mBEEF run on CaYCu2Ge2 in P-3m1, trigonal, neutral copper-on-germanium antisite, cell size N_atoms = 24 finished: DOS near EF (about ±0.4 eV) = 0.420 states/eV per atom
HSE06 run on Sr2Pd4Sn3As in P-4m2, neutral Sn-on-Pd antisite (site 2 of 3), 30-atom cell finished: DOS near EF (about ±0.4 eV) = 0.373 states/eV per atom
r2SCAN run on Pd3In7 in Im-3m, cubic, gold-on-palladium substitution, on 1 of 12 sublattice sites (remark: doubtful) finished: DOS near EF (about ±0.4 eV) = 0.206 states/eV per atom
optB88-vdW run on Ti6Ir7Al16 in Fm-3m, cubic (remark: doubtful) finished: DOS near EF (about ±0.4 eV) = 0.532 states/eV per atom
rev-vdW-DF2 run on ZrMnGe in Pnma, orthorhombic finished: DOS near EF (about ±0.4 eV) = 0.822 states/eV per atom, spin polarization P close to the Fermi level = 8.79 %, maximum spin magnetic moment on a single atom = 1.838 Bohr magnetons
EV93 run on B2 TiRu in Pm-3m, cubic finished: DOS near EF (about ±0.4 eV) = 0.282 states/eV per atom
HSE06 run on AuGa2Se4 in P-42m, tetragonal, neutral gold vacancy, cell size N_atoms = 28 finished: DOS near EF (about ±0.4 eV) = 0.197 states/eV per atom
SOGGA run on Nb3Au2 in I4/mmm, tetragonal finished: DOS near EF (about ±0.4 eV) = 0.665 states/eV per atom
PBEsol run on MgYSc2O in P4/mmm, tetragonal, neutral oxygen vacancy, cell size N_atoms = 30 finished: DOS near EF (about ±0.4 eV) = 0.899 states/eV per atom
SCAN+rVV10 run on Pt2Sn3 in P6_3/mmc, hexagonal, cadmium-on-tin substitution (10-fold site), 4.17% Cd substitution finished: DOS near EF (about ±0.4 eV) = 0.306 states/eV per atom
HSE06 run on MgLaSb2 in P4/nmm, tetragonal finished: DOS near EF (about ±0.4 eV) = 0.376 states/eV per atom
r2SCAN run on LaPd in Pnma, orthorhombic, gold-on-palladium substitution, on 1 of 16 sublattice sites finished: DOS near EF (about ±0.4 eV) = 0.724 states/eV per atom
WC run on VRh7 in Fm-3m, neutral Rh vacancy (next to 10 Rh and 2 V), 32-atom cell finished: DOS near EF (about ±0.4 eV) = 1.149 states/eV per atom
OFR2 run on Hf2NbS3Te3 in P3m1, trigonal, bismuth-on-niobium substitution, on 1 of 4 sublattice sites finished: DOS near EF (about ±0.4 eV) = 0.342 states/eV per atom
HSE03 run on BaCa2Au2 in I4/mmm, tetragonal, cadmium-on-gold substitution, on 1 of 10 sublattice sites finished: DOS near EF (about ±0.4 eV) = 0.667 states/eV per atom
HSE06 run on TaFeGe in P-62m, hexagonal (remark: doubtful: the cells may be in different spin or electronic states, so their differences needn't come from the stated change) finished: DOS near EF (about ±0.4 eV) = 0.420 states/eV per atom
PBEsol run on C11b Ti2Pd, antimony-on-palladium substitution, on 1 of 9 sublattice sites finished: DOS near EF (about ±0.4 eV) = 0.871 states/eV per atom
LDA run on ScNbCo4 in F-43m, cubic, neutral oxygen interstitial, cell size N_atoms = 24 finished: DOS near EF (about ±0.4 eV) = 1.252 states/eV per atom
LDA run on Hf2FeIr2CuGa2 in P-4m2 finished: DOS near EF (about ±0.4 eV) = 0.502 states/eV per atom, spin polarization P close to the Fermi level = 17.92 %, maximum spin magnetic moment on a single atom = 0.464 Bohr magnetons
r2SCAN run on KRuO3 in R-3, rhombohedral, neutral ruthenium vacancy, cell size N_atoms = 70 (remark: doubtful: the cells may differ in a second way, such as a distortion that only some of them made, so their differences needn't come from the stated change) finished: DOS near EF (about ±0.4 eV) = 0.385 states/eV per atom
PBEsol run on Ti3Ta2Ru4Co in P4mm, tetragonal finished: DOS near EF (about ±0.4 eV) = 0.868 states/eV per atom
r2SCAN run on FePt2Ga in I4/mmm, tetragonal finished: DOS near EF (about ±0.4 eV) = 0.450 states/eV per atom, spin polarization P close to the Fermi level = -53.34 %, maximum spin magnetic moment on a single atom = 3.253 Bohr magnetons
PBEsol run on La2Ni2GeAs in P-6m2, hexagonal, silicon-on-germanium substitution, on 1 of 4 sublattice sites finished: DOS near EF (about ±0.4 eV) = 0.717 states/eV per atom
optB86b-vdW run on Sn2Ge3C in Cm, monoclinic finished: DOS near EF (about ±0.4 eV) = 0.160 states/eV per atom
PBEsol run on Ti5Si4 in P4_12_12, tetragonal, germanium-on-silicon substitution (site 2 of 2), on 1 of 16 sublattice sites finished: DOS near EF (about ±0.4 eV) = 0.627 states/eV per atom
r2SCAN+SOC run on NbPd3Zn2 in P4/mmm, tetragonal, titanium-on-niobium substitution, on 1 of 4 sublattice sites finished: DOS near EF (about ±0.4 eV) = 0.412 states/eV per atom
mBEEF run on BaHf3N4 in P63/mmc, P substituting for N (3-fold site), 1 in 24 finished: DOS near EF (about ±0.4 eV) = 0.264 states/eV per atom
PBEsol run on BaCa2LaNi in P4/mmm, tetragonal, neutral lanthanum-on-barium antisite, cell size N_atoms = 30 finished: DOS near EF (about ±0.4 eV) = 1.032 states/eV per atom
HSE06 run on Hf5Si3 in P-31m, Mo substituting for Hf (8-fold site), 1 in 30 finished: DOS near EF (about ±0.4 eV) = 0.350 states/eV per atom
r2SCAN run on NiGeP3 in Cc, monoclinic finished: DOS near EF (about ±0.4 eV) = 0.299 states/eV per atom
PBEsol run on BaCoGa6 in P4/mmm, tetragonal, zinc-on-gallium substitution (next to 5 Ga), 8.33% Zn substitution finished: DOS near EF (about ±0.4 eV) = 0.517 states/eV per atom
GFN1-xTB (tight binding) run on NbPtS4 in P-3m1, trigonal (remark: doubtful: it relaxed to a cell whose proportions differ from the given one's by over 8%) finished: DOS near EF (about ±0.4 eV) = 0.784 states/eV per atom